DFT results

When CH3CHCHCH2 adsorbed on Ru(0001) is calculated with rev-vdW-DF2 (remark: this method missed its lab check), the formation energy w.r.t. CH4(g) + H2(g) is 2.10 eV.

We ran HSE06 (relaxed in HSE06) on N on O's site in amorphous In-Ga-Zn oxide (In:Ga:Zn = 2:1:3) (at an O site originally bonded to Zn at 1.98 Å, Zn at 2.02 Å, In at 2.07 Å, In at 2.23 Å, Fermi level at the conduction band minimum, against ½N2 and ½O2) (remark: a learned potential made the glass; not checked against measurements, and a related check on crystals missed; one site in one model) and found that its defect formation energy E^f[X^q] for q = +1 is 5.99 eV, its defect formation energy E^f[X^q] for q = 0 is 4.99 eV and its defect formation energy E^f[X^q] for q = -1 is 4.02 eV.

We ran HSE06 on Si interstitial near the SiO2/Si3N4 interface (6.6 Å into the amorphous Si3N4 from interface 2, bonded to 4 N at charge +4, bonded to 1 H + 2 N + 1 Si at charge -2, Fermi level at the VBM of amorphous Si3N4, against Si) (remark: one site in one model; the defect moves or rebonds away from this site; not checked against measurements) and found that its E^f (q = 0) is 0.20 eV.

We ran r2SCAN+rVV10//rev-vdW-DF2 on cyclo[CH2CH2CH2CH2CH2CH2CH2CH]* on Ir(111) (remark: the same calculation in rev-vdW-DF2 missed its lab check) and found that its formation energy w.r.t. CH4(g) + H2(g) is 5.60 eV.